Calculated properties

With r2SCAN+rVV10, we obtain for a (0001)-oriented surface of InSnNb2S4 in P-3m1 a work function of 6.14 eV.
Calculations on a (131)-oriented surface of Sm3Ru2In in Cmcm with r2SCAN+rVV10 yield a work function of 3.07 eV.
With r2SCAN, we obtain for a (100)-oriented surface of VTcSi4 in P21/m a work function of 5.03 eV.
Calculations on a (100)-oriented surface of HfTi2N3 in Cmmm with r2SCAN yield a work function of 2.44 eV.
Calculations on a (110)-oriented surface of AcRhSi3 in Cmcm with r2SCAN yield a work function of 3.71 eV.
With r2SCAN, we obtain for a (001)-oriented surface of W3Al in P4/nmm a work function of 3.34 eV.
Calculations on a (10-11)-oriented surface of Y2WIr3 in R-3m with r2SCAN yield a work function of 3.00 eV.
With r2SCAN, we obtain for the (10-10) surface of MnPd3 in P63/mmc a work function of 4.78 eV.
With r2SCAN+rVV10, we obtain for a (10-13)-oriented surface of Zr2TiC2 in P-3m1 a work function of 3.45 eV.
With r2SCAN, we obtain for a (001)-oriented surface of TiTa2Nb2Ni14Te in I-4m2 (spin polarization neglected) a work function of 4.55 eV.
Calculations on the (111) surface of LuNi in Pm-3m (no spin) with r2SCAN yield a work function of 3.23 eV.
With r2SCAN, we obtain for a (121)-oriented surface of W4CoNiB4 in Pmmm (spin polarization neglected) a work function of 4.67 eV.